DFT results

At the GFN1-xTB (tight binding) level, Sn6O [P-31m] shows a Hill-averaged shear modulus G_H of 26.30 GPa, a Young's modulus E in the Hill approximation of 75.34 GPa, an elastic modulus C11 of 261.8 GPa, an elastic modulus C12 of 153.9 GPa, an elastic modulus C13 of 144.6 GPa and an elastic modulus C33 of 259.6 GPa. At the PET-OMat-S+D3(BJ) (machine-learned potential) level, CsScTe2 [R3m] shows a Hill-averaged shear modulus G_H of 18.36 GPa, a Young's modulus E in the Hill approximation of 46.14 GPa, an elastic modulus C11 of 50.01 GPa, an elastic modulus C12 of 18.79 GPa, an elastic modulus C13 of 20.34 GPa and an elastic modulus C33 of 68.82 GPa. According to PBEsol, CsYSSe [R3m] has a Hill-averaged shear modulus G_H of 23.46 GPa, a Young's modulus E in the Hill approximation of 59.23 GPa, an elastic modulus C11 of 72.18 GPa, an elastic modulus C12 of 26.03 GPa and an elastic modulus C13 of 23.07 GPa. According to PET-MAD-S 1.6 (machine-learned potential), YAgS2 [P-421m] has a Hill-averaged shear modulus G_H of 33.10 GPa, a Young's modulus E in the Hill approximation of 85.85 GPa, an elastic modulus C11 of 111.1 GPa, an elastic modulus C12 of 56.84 GPa, an elastic modulus C13 of 48.82 GPa and an elastic modulus C33 of 103.7 GPa. At the PBEsol level, TiSiO4 [P2/c] shows a Hill-averaged shear modulus G_H of 132.2 GPa, a Young's modulus E in the Hill approximation of 339.4 GPa, a polycrystalline Poisson's ratio ν (Hill average) of 0.284, a longitudinal wave speed c_L in a polycrystal of 10.04 km s⁻¹ and a polycrystalline transverse sound velocity of 5.517 km s⁻¹. At the EAM (force field) level, WPt2Cu [P4/mmm] shows a Hill-averaged shear modulus G_H of 47.90 GPa, a Young's modulus E in the Hill approximation of 132.4 GPa, an elastic modulus C11 of 291.2 GPa, an elastic modulus C12 of 104.3 GPa, an elastic modulus C13 of 170.7 GPa and an elastic modulus C33 of 216.4 GPa. At the PET-OMat-S (machine-learned potential) level, BaHfV2O8 [P-3m1] shows a Hill-averaged shear modulus G_H of 28.17 GPa, a Young's modulus E in the Hill approximation of 73.57 GPa, an elastic modulus C11 of 124.5 GPa, an elastic modulus C12 of 62.42 GPa, an elastic modulus C13 of 33.64 GPa and an elastic modulus C33 of 82.68 GPa. According to PBEsol, In2Al2SbAs3 [P-4m2] has a Hill-averaged shear modulus G_H of 29.07 GPa, a Young's modulus E in the Hill approximation of 74.99 GPa, an elastic modulus C11 of 107.1 GPa, an elastic modulus C12 of 27.65 GPa and an elastic modulus C13 of 46.11 GPa. At the PBEsol level, InGa3S4Te2 [Cm] shows a Hill-averaged shear modulus G_H of 16.44 GPa, a Young's modulus E in the Hill approximation of 40.23 GPa, a maximum phonon frequency at Γ (simulation cell) of 368.5 cm⁻¹, a polycrystalline Poisson's ratio ν (Hill average) of 0.223, a longitudinal wave speed c_L in a polycrystal of 3.237 km s⁻¹ and a polycrystalline transverse sound velocity of 1.932 km s⁻¹. According to MACE-MPA-0 (machine-learned potential), Hf3TaCN3 [P4/mmm] has a Hill-averaged shear modulus G_H of 152.3 GPa, a Young's modulus E in the Hill approximation of 392.5 GPa, an elastic modulus C11 of 518.3 GPa, an elastic modulus C12 of 247.3 GPa, an elastic modulus C13 of 177.6 GPa and an elastic modulus C33 of 539.0 GPa. According to PET-OMat-S (machine-learned potential), Ba2CaPbS4 [P2/m] has a Hill-averaged shear modulus G_H of 26.55 GPa, a Young's modulus E in the Hill approximation of 66.78 GPa, a polycrystalline Poisson's ratio ν (Hill average) of 0.258, a longitudinal wave speed c_L in a polycrystal of 4.201 km s⁻¹, a polycrystalline transverse sound velocity of 2.400 km s⁻¹ and a θ_D from the mean sound velocity of 257.6 K. According to SevenNet-l3i5+D3(BJ) (machine-learned potential), Sc2S2O6ClF [Pm] has a Hill-averaged shear modulus G_H of 18.11 GPa, a Young's modulus E in the Hill approximation of 46.89 GPa, a polycrystalline Poisson's ratio ν (Hill average) of 0.294, a longitudinal wave speed c_L in a polycrystal of 4.835 km s⁻¹, a polycrystalline transverse sound velocity of 2.611 km s⁻¹ and a θ_D from the mean sound velocity of 345.4 K. According to PET-OMat-S (machine-learned potential), NaIrSe2 [R3m] has a Hill-averaged shear modulus G_H of 24.86 GPa, a Young's modulus E in the Hill approximation of 64.87 GPa, an elastic modulus C11 of 120.8 GPa, an elastic modulus C12 of 43.61 GPa, an elastic modulus C13 of 10.04 GPa and an elastic modulus C33 of 130.8 GPa. According to PET-OMAD-S (machine-learned potential), Ta5Nb2 [R-3m] has a Hill-averaged shear modulus G_H of 21.12 GPa, a Young's modulus E in the Hill approximation of 60.78 GPa, an elastic modulus C11 of 194.9 GPa, an elastic modulus C12 of 153.6 GPa, an elastic modulus C13 of 150.8 GPa and an elastic modulus C33 of 196.9 GPa. At the PBEsol level, Li2Zn2PSb [R3m] shows a Hill-averaged shear modulus G_H of 35.84 GPa, a Young's modulus E in the Hill approximation of 88.66 GPa, an elastic modulus C11 of 100.7 GPa, an elastic modulus C12 of 36.44 GPa, an elastic modulus C13 of 27.90 GPa and an elastic modulus C33 of 120.6 GPa. According to PBEsol, YAlTe2 [Pm] has a Hill-averaged shear modulus G_H of 40.22 GPa, a Young's modulus E in the Hill approximation of 98.80 GPa, a polycrystalline Poisson's ratio ν (Hill average) of 0.228, a longitudinal wave speed c_L in a polycrystal of 4.348 km s⁻¹, a polycrystalline transverse sound velocity of 2.580 km s⁻¹ and a θ_D from the mean sound velocity of 289.0 K. At the MACE-MPA-0 (machine-learned potential) level, Ti3TaO [Pm-3m] shows a Hill-averaged shear modulus G_H of 47.03 GPa, a Young's modulus E in the Hill approximation of 126.9 GPa, an elastic modulus C11 of 168.0 GPa, an elastic modulus C12 of 126.9 GPa, an elastic modulus C44 of 80.99 GPa and a polycrystalline Poisson's ratio ν (Hill average) of 0.349. At the MACE-MPA-0 (machine-learned potential) level, Mg3MnFe2Pt6 [Cmmm] (remark: not the ground state) shows a Hill-averaged shear modulus G_H of 70.05 GPa, a Young's modulus E in the Hill approximation of 182.0 GPa, a maximum phonon frequency at Γ (simulation cell) of 310.9 cm⁻¹, an energy of mixing ΔE_mix (reference states: MgFePt2 and MgMnPt2, both in space group P4/mmm) of 4.388 meV per atom, a polycrystalline Poisson's ratio ν (Hill average) of 0.299 and a longitudinal wave speed c_L in a polycrystal of 4.353 km s⁻¹. At the PET-OMAD-S (machine-learned potential) level, NaGaSnO4 [I-4] shows a Hill-averaged shear modulus G_H of 15.99 GPa, a Young's modulus E in the Hill approximation of 42.18 GPa, an elastic modulus C11 of 80.37 GPa, an elastic modulus C12 of 31.05 GPa, an elastic modulus C13 of 31.98 GPa and an elastic modulus C33 of 35.06 GPa. At the EAM (force field) level, TiTa2W3 [P4/mmm] shows a Hill-averaged shear modulus G_H of 100.9 GPa, a Young's modulus E in the Hill approximation of 263.7 GPa, an elastic modulus C11 of 332.0 GPa, an elastic modulus C12 of 177.4 GPa, an elastic modulus C13 of 174.8 GPa and an elastic modulus C33 of 325.3 GPa. At the SevenNet-0 (machine-learned potential) level, Mn3HgS3Te [Pmm2] (remark: not the ground state) shows a Hill-averaged shear modulus G_H of 13.85 GPa, a Young's modulus E in the Hill approximation of 38.15 GPa, a polycrystalline Poisson's ratio ν (Hill average) of 0.378, a longitudinal wave speed c_L in a polycrystal of 3.836 km s⁻¹, a polycrystalline transverse sound velocity of 1.700 km s⁻¹ and a θ_D from the mean sound velocity of 194.0 K. According to MACE-MPA-0 (machine-learned potential), TiPd4 [I4/m] has a Hill-averaged shear modulus G_H of 52.76 GPa, a Young's modulus E in the Hill approximation of 142.8 GPa, an elastic modulus C11 of 211.9 GPa, an elastic modulus C12 of 112.8 GPa, an elastic modulus C13 of 152.9 GPa and an elastic modulus C33 of 203.3 GPa. At the r2SCAN level, BaSrCaTeO6 [Cm] shows a Hill-averaged shear modulus G_H of 32.30 GPa, a Young's modulus E in the Hill approximation of 88.85 GPa, a polycrystalline Poisson's ratio ν (Hill average) of 0.375, a longitudinal wave speed c_L in a polycrystal of 5.366 km s⁻¹ and a polycrystalline transverse sound velocity of 2.398 km s⁻¹. According to r2SCAN, Ba2RhVO6 [Fm-3m] has a Hill-averaged shear modulus G_H of 94.40 GPa, a Young's modulus E in the Hill approximation of 240.9 GPa, an elastic modulus C11 of 289.7 GPa, an elastic modulus C12 of 124.2 GPa and an elastic modulus C44 of 103.1 GPa. At the MACE-MPA-0 (machine-learned potential) level, HfZrPt2Ga4 [Amm2] shows a Hill-averaged shear modulus G_H of 55.90 GPa, a Young's modulus E in the Hill approximation of 149.2 GPa, a maximum phonon frequency at Γ (simulation cell) of 227.7 cm⁻¹, an energy of mixing ΔE_mix (reference states: ZrPtGa2 and HfPtGa2, both in space group Cmcm) of 0.497 meV per atom, a polycrystalline Poisson's ratio ν (Hill average) of 0.335 and a longitudinal wave speed c_L in a polycrystal of 4.424 km s⁻¹. According to PET-OMAD-S (machine-learned potential), In3GaAlSb5 [Imm2] has a Hill-averaged shear modulus G_H of 23.00 GPa, a Young's modulus E in the Hill approximation of 59.09 GPa, a polycrystalline Poisson's ratio ν (Hill average) of 0.284, an empirical Vickers hardness estimate of 3.473 GPa, a longitudinal wave speed c_L in a polycrystal of 3.755 km s⁻¹ and a polycrystalline transverse sound velocity of 2.061 km s⁻¹. According to PET-OMat-S (machine-learned potential), TaTi3Si4 [Pmm2] has a Hill-averaged shear modulus G_H of 76.81 GPa, a Young's modulus E in the Hill approximation of 195.8 GPa, a polycrystalline Poisson's ratio ν (Hill average) of 0.275, a longitudinal wave speed c_L in a polycrystal of 6.444 km s⁻¹, a polycrystalline transverse sound velocity of 3.592 km s⁻¹ and a θ_D from the mean sound velocity of 480.3 K. At the MACE-MPA-0 (machine-learned potential) level, FeNi7 [Fm-3m] shows a Hill-averaged shear modulus G_H of 96.43 GPa, a Young's modulus E in the Hill approximation of 250.4 GPa, an elastic modulus C11 of 286.4 GPa, an elastic modulus C12 of 167.0 GPa, an elastic modulus C44 of 133.0 GPa and a polycrystalline Poisson's ratio ν (Hill average) of 0.298. According to HSE06, TiCoGe [P63/mmc] has a Hill-averaged shear modulus G_H of 81.38 GPa, a Young's modulus E in the Hill approximation of 213.4 GPa, an elastic modulus C11 of 325.8 GPa, an elastic modulus C12 of 138.5 GPa, an elastic modulus C13 of 127.0 GPa and an elastic modulus C33 of 266.8 GPa. At the PBEsol level, In3GaAlAs5 [Cm] shows a Hill-averaged shear modulus G_H of 31.37 GPa, a Young's modulus E in the Hill approximation of 80.29 GPa, a polycrystalline Poisson's ratio ν (Hill average) of 0.280, an empirical Vickers hardness estimate of 4.736 GPa, a longitudinal wave speed c_L in a polycrystal of 4.425 km s⁻¹ and a polycrystalline transverse sound velocity of 2.447 km s⁻¹. At the MACE-MPA-0 (machine-learned potential) level, BaSrPtSi [R3m] shows a Hill-averaged shear modulus G_H of 9.58 GPa, a Young's modulus E in the Hill approximation of 24.84 GPa, an elastic modulus C11 of 52.61 GPa, an elastic modulus C12 of 16.06 GPa, an elastic modulus C13 of 8.46 GPa and an elastic modulus C33 of 25.48 GPa. At the MACE-MPA-0 (machine-learned potential) level, SrNb2O6 [Pbam] shows a Hill-averaged shear modulus G_H of 47.15 GPa, a Young's modulus E in the Hill approximation of 123.2 GPa, a maximum phonon frequency at Γ (simulation cell) of 851.6 cm⁻¹, a polycrystalline Poisson's ratio ν (Hill average) of 0.306, a longitudinal wave speed c_L in a polycrystal of 5.875 km s⁻¹ and a polycrystalline transverse sound velocity of 3.106 km s⁻¹.